Simulation summary

r2SCAN+rVV10 predicts that rhombohedral AgIn<sub>4</sub>SnSe<sub>8</sub> in R3m, no. 160 has an ε″ (interband, 3 eV) of 5.9 and an ε″ (interband, 5 eV) of 10.

r²SCAN predicts that CaCu2Ga2 in I4/mmm has an ε″ (interband, 3 eV) of 5.8 and an ε″ (interband, 5 eV) of 7.2.

r²SCAN predicts that SrNiPdAs2 in I4/mmm has an ε″ (interband, 3 eV) of 9.3 and an ε″ (interband, 5 eV) of 6.9.

r²SCAN gives orthorhombic Pt<sub>3</sub>GeBi<sub>2</sub> in Cmcm, no. 63 an ε″ (interband, 3 eV) of 11 and an ε″ (interband, 5 eV) of 9.0.

r²SCAN gives Co4Al11 in P-1 an ε″ (interband, 3 eV) of 23 and an ε″ (interband, 5 eV) of 11.

r²SCAN gives orthorhombic Y<sub>3</sub>Rh<sub>2</sub>Al<sub>9</sub> in Immm, no. 71 an ε″ (interband, 3 eV) of 15 and an ε″ (interband, 5 eV) of 9.4.

r²SCAN predicts that hexagonal SrAuGe in P-6m2, no. 187 has an ε″ (interband, 0.5 eV) of 3.0, an ε″ (interband, 0.75 eV) of 1.8, an ε″ (interband, 1 eV) of 3.4, an ε″ (interband, 1.25 eV) of 16, an ε″ (interband, 1.5 eV) of 22 and an ε″ (interband, 2 eV) of 10.

r²SCAN gives CaPd5Sn in P4/mmm an ε″ (interband, 3 eV) of 12 and an ε″ (interband, 5 eV) of 6.5.

r2SCAN+U gives orthorhombic Cr<sub>2</sub>ZrSbO<sub>8</sub> in Cmmm, no. 65 an ε″ (interband, 3 eV) of 0.40 and an ε″ (interband, 5 eV) of 4.4.

r2SCAN+rVV10 gives monoclinic Y<sub>6</sub>Sb<sub>3</sub>PSe<sub>2</sub> in C2/m, no. 12 an ε″ (interband, 0.5 eV) of 7.6, an ε″ (interband, 0.75 eV) of 2.5, an ε″ (interband, 1 eV) of 1.8, an ε″ (interband, 1.25 eV) of 3.8, an ε″ (interband, 1.5 eV) of 4.7 and an ε″ (interband, 2 eV) of 7.0.

r²SCAN gives Nb3IrN in Cmcm an ε″ (interband, 0.5 eV) of 101, an ε″ (interband, 0.75 eV) of 61, an ε″ (interband, 1 eV) of 44, an ε″ (interband, 1.25 eV) of 40, an ε″ (interband, 1.5 eV) of 35 and an ε″ (interband, 2 eV) of 27.

r²SCAN predicts that orthorhombic FeNi<sub>3</sub>P<sub>2</sub> in Ibam, no. 72 has an ε″ (interband, 3 eV) of 13 and an ε″ (interband, 5 eV) of 7.3.

r²SCAN predicts that full-Heusler Co<sub>2</sub>FeAl has an ε″ (interband, 0.5 eV) of 4.6, an ε″ (interband, 0.75 eV) of 2.1, an ε″ (interband, 1 eV) of 2.2, an ε″ (interband, 1.25 eV) of 3.6, an ε″ (interband, 1.5 eV) of 8.4 and an ε″ (interband, 2 eV) of 43.

r²SCAN predicts that Zr3InN in R-3c has an ε″ (interband, 3 eV) of 18 and an ε″ (interband, 5 eV) of 6.8.

r²SCAN predicts that ScTiRu2 in Fm-3m has an ε″ (interband, 0.5 eV) of 13, an ε″ (interband, 0.75 eV) of 16, an ε″ (interband, 1 eV) of 5.2, an ε″ (interband, 1.25 eV) of 3.7, an ε″ (interband, 1.5 eV) of 14 and an ε″ (interband, 2 eV) of 26.

r²SCAN predicts that orthorhombic La<sub>3</sub>Si<sub>2</sub> in Immm, no. 71 has an ε″ (interband, 0.5 eV) of 56, an ε″ (interband, 0.75 eV) of 32, an ε″ (interband, 1 eV) of 28, an ε″ (interband, 1.25 eV) of 24, an ε″ (interband, 1.5 eV) of 25 and an ε″ (interband, 2 eV) of 17.

r²SCAN gives rhombohedral RuPt<sub>2</sub>Al<sub>4</sub> in R-3m, no. 166 an ε″ (interband, 0.5 eV) of 17, an ε″ (interband, 0.75 eV) of 19, an ε″ (interband, 1 eV) of 23, an ε″ (interband, 1.25 eV) of 22, an ε″ (interband, 1.5 eV) of 15 and an ε″ (interband, 2 eV) of 13.

r²SCAN gives tetragonal La<sub>2</sub>Ir<sub>3</sub>PdSn<sub>4</sub> in P-4m2, no. 115 an ε″ (interband, 0.5 eV) of 58, an ε″ (interband, 0.75 eV) of 52, an ε″ (interband, 1 eV) of 39, an ε″ (interband, 1.25 eV) of 25, an ε″ (interband, 1.5 eV) of 15 and an ε″ (interband, 2 eV) of 12.

r²SCAN predicts that hexagonal Sc<sub>3</sub>ZnAl<sub>3</sub>Si<sub>2</sub> in P-62m, no. 189 has an ε″ (interband, 3 eV) of 18 and an ε″ (interband, 5 eV) of 8.9.

r²SCAN predicts that WMo3 in Pm-3n has an ε″ (interband, 3 eV) of 20 and an ε″ (interband, 5 eV) of 22.

r²SCAN predicts that MgIn2Ga in P4/mmm has an ε″ (interband, 0.5 eV) of 75, an ε″ (interband, 0.75 eV) of 135, an ε″ (interband, 1 eV) of 115, an ε″ (interband, 1.25 eV) of 49, an ε″ (interband, 1.5 eV) of 28 and an ε″ (interband, 2 eV) of 19.

r²SCAN gives hexagonal HfFeC in P-62m, no. 189 an ε″ (interband, 0.5 eV) of 35, an ε″ (interband, 0.75 eV) of 25, an ε″ (interband, 1 eV) of 26, an ε″ (interband, 1.25 eV) of 23, an ε″ (interband, 1.5 eV) of 19 and an ε″ (interband, 2 eV) of 16.

r2SCAN+rVV10 gives tetragonal Y<sub>2</sub>Bi in P4/nmm, no. 129 an ε″ (interband, 3 eV) of 12 and an ε″ (interband, 5 eV) of 8.4.

r²SCAN gives tetragonal LaTi<sub>2</sub>Co<sub>2</sub> in I4/mmm, no. 139 an ε″ (interband, 0.5 eV) of 56, an ε″ (interband, 0.75 eV) of 38, an ε″ (interband, 1 eV) of 35, an ε″ (interband, 1.25 eV) of 32, an ε″ (interband, 1.5 eV) of 34 and an ε″ (interband, 2 eV) of 25.

r²SCAN gives PaPd6In in P4/mmm an ε″ (interband, 3 eV) of 18 and an ε″ (interband, 5 eV) of 10.

r²SCAN predicts that orthorhombic Ca<sub>4</sub>Ni<sub>4</sub>Si<sub>3</sub> in Cmcm, no. 63 has an ε″ (interband, 0.5 eV) of 25, an ε″ (interband, 0.75 eV) of 23, an ε″ (interband, 1 eV) of 20, an ε″ (interband, 1.25 eV) of 18, an ε″ (interband, 1.5 eV) of 16 and an ε″ (interband, 2 eV) of 12.

r²SCAN predicts that GdNiAl in P-62m has an ε″ (interband, 0.5 eV) of 73, an ε″ (interband, 0.75 eV) of 59, an ε″ (interband, 1 eV) of 31, an ε″ (interband, 1.25 eV) of 22, an ε″ (interband, 1.5 eV) of 22 and an ε″ (interband, 2 eV) of 21.

r²SCAN predicts that rhombohedral V<sub>3</sub>W<sub>3</sub>Si<sub>2</sub> in R32, no. 155 has an ε″ (interband, 3 eV) of 25 and an ε″ (interband, 5 eV) of 11.

r²SCAN predicts that La2NiSi3 in Fmmm has an ε″ (interband, 0.5 eV) of 30, an ε″ (interband, 0.75 eV) of 21, an ε″ (interband, 1 eV) of 16, an ε″ (interband, 1.25 eV) of 15, an ε″ (interband, 1.5 eV) of 22 and an ε″ (interband, 2 eV) of 18.

r²SCAN gives orthorhombic Sc<sub>2</sub>ZrPd<sub>5</sub> in Pbam, no. 55 an ε″ (interband, 3 eV) of 13 and an ε″ (interband, 5 eV) of 12.

r²SCAN gives tetragonal TaNi<sub>5</sub>Zn<sub>2</sub> in I4/mmm, no. 139 an ε″ (interband, 0.5 eV) of 60, an ε″ (interband, 0.75 eV) of 26, an ε″ (interband, 1 eV) of 32, an ε″ (interband, 1.25 eV) of 37, an ε″ (interband, 1.5 eV) of 33 and an ε″ (interband, 2 eV) of 45.

r²SCAN gives tetragonal CaLa<sub>2</sub>MgRu in P4/mmm, no. 123 an ε″ (interband, 0.5 eV) of 70, an ε″ (interband, 0.75 eV) of 51, an ε″ (interband, 1 eV) of 36, an ε″ (interband, 1.25 eV) of 27, an ε″ (interband, 1.5 eV) of 19 and an ε″ (interband, 2 eV) of 12.